Calculated properties

the second transition state in the aqueous cleavage of the Si-C bond of SiF3-CH2SiH3 (a cluster model of SiC or SiCO) by OH⁻ with N(CH3)4⁺ (3 further explicit waters, etchant at 1 mol/L, its parts already together, associative path; at this point: Si-O forms, Si-C breaks and H transfer) was studied in ωB97M-V/SMD//B3LYP-D4, where its Wiberg bond index of the Si–C bond to the leaving group equals 0.32, its intrinsic atomic orbital (IAO) charge on the Si center equals 1.94 e, its q_IAO(leaving C) equals -1.10 e and its WBI of the forming Si–O bond equals 0.42.
the second intermediate in the aqueous cleavage of the Si-C bond of SiF3-CH2SiH3 (a cluster model of SiC or SiCO) by water (helped by ethylenediamine) (3 further explicit waters, etchant at 1 mol/L, associative path; at this point: adduct) was studied in ωB97M-V/SMD//B3LYP-D4, where its Wiberg bond index of the Si–C bond to the leaving group equals 0.67, its intrinsic atomic orbital (IAO) charge on the Si center equals 1.83 e and its q_IAO(leaving C) equals -1.10 e.
Within ωB97M-V/SMD//B3LYP-D4, the first transition state in the aqueous cleavage of the Si-C bond of Si(OH)3-CH3 (a cluster model of a low-k organosilicate) by acid hydrolysis with H3O⁺ (1 further explicit water, etchant at 1 mol/L, dissociative path; at this point: Si-C breaks and H transfer) is found to have a Wiberg bond index of the Si–C bond to the leaving group of 0.47, an intrinsic atomic orbital (IAO) charge on the Si center of 1.94 e and a q_IAO(leaving C) of -0.93 e.
Within ωB97M-V/SMD//B3LYP-D4, the first transition state in the aqueous oxidation of the Si-C bond of Si(OSiH3)2(OH)-CH3 (a cluster model of a low-k organosilicate) by H2SO5 (3 further explicit waters, etchant at 1 mol/L, its parts already together, multistep oxidation; at this point: Si-O forms and H transfer) is found to have a Wiberg bond index of the Si–C bond to the leaving group of 0.81, an intrinsic atomic orbital (IAO) charge on the Si center of 1.79 e, a q_IAO(leaving C) of -0.91 e and a WBI of the forming Si–O bond of 0.31.
Within ωB97M-V/SMD//B3LYP-D4, the first intermediate in the aqueous cleavage of the Si-C bond of SiF3-C≡CH (a cluster model of a low-k film, as made or after a plasma) by OH⁻ (3 further explicit waters, etchant at 1 mol/L, associative path; at this point: adduct) is found to have a Wiberg bond index of the Si–C bond to the leaving group of 0.70, an intrinsic atomic orbital (IAO) charge on the Si center of 1.91 e, a q_IAO(leaving C) of -0.48 e and a Si-O WBO (newly formed bond) of 0.76.
Within ωB97M-V/SMD//B3LYP-D4, the first transition state in the aqueous cleavage of the Si-C bond of SiF3-CH2Cl (a cluster model of a low-k film, as made or after a plasma) by HF (3 further explicit waters, etchant at 1 mol/L, associative path; at this point: Si-F forms, Si-O forms and H transfer) is found to have a Wiberg bond index of the Si–C bond to the leaving group of 0.76, an intrinsic atomic orbital (IAO) charge on the Si center of 1.91 e and a q_IAO(leaving C) of -0.68 e.
the second TS of Si-C bond breaking in the low-k organosilicate model cluster Si(OH)3-CH3 by OH⁻ in aqueous solution (6 further explicit waters, etchant at 1 mol/L, associative path; at this point: Si-C breaks and H transfer) was studied in ωB97M-V/SMD//B3LYP-D4, where its Wiberg bond index of the Si–C bond to the leaving group equals 0.20, its intrinsic atomic orbital (IAO) charge on the Si center equals 1.87 e and its q_IAO(leaving C) equals -1.06 e.
Within ωB97M-V/SMD//B3LYP-D4, the intermediate in the aqueous oxidation of the Si-C bond of Si(OH)2F-CH2SiH3 (a cluster model of SiC or SiCO) by peracetic acid (3 further explicit waters, etchant at 1 mol/L, multistep oxidation; at this point: adduct) is found to have a Wiberg bond index of the Si–C bond to the leaving group of 0.73, an intrinsic atomic orbital (IAO) charge on the Si center of 1.82 e and a q_IAO(leaving C) of -1.12 e.